Simulation summary

DFT (r2SCAN) gives the 121Sb Mössbauer spectrum of Pt5Sb2 in C2/c an isomer shift against InSb (Sb) of 1.17 mm/s, a quadrupole coupling (Sb) of 3.07 mm/s, a field gradient Vzz (Sb) of -7.00 ×10²¹ V/m² and a field gradient's asymmetry (Sb) of 0.27. DFT (r2SCAN) predicts that recoil-free γ-ray resonance absorption by antimony-121 in CsSnSbF₆ in No. 143 has an isomer shift against InSb (Sb) of -6.00 mm/s, a quadrupole coupling (Sb) of 15.51 mm/s, a field gradient Vzz (Sb) of -35.4 ×10²¹ V/m² and a field gradient's asymmetry (Sb) of 0.00. r2SCAN+rVV10 predicts that recoil-free γ-ray resonance absorption by antimony-121 in SbAs in No. 166 has an isomer shift against InSb (Sb) of -2.60 mm/s, a quadrupole coupling (Sb) of 4.36 mm/s, a field gradient Vzz (Sb) of -9.94 ×10²¹ V/m² and a field gradient's asymmetry (Sb) of 0.00. DFT (r2SCAN) gives recoil-free γ-ray resonance absorption by antimony-121 in ScRh₂Sb in No. 225 an isomer shift against InSb (Sb) of 3.17 mm/s and a quadrupole coupling (Sb) of 0.00 mm/s.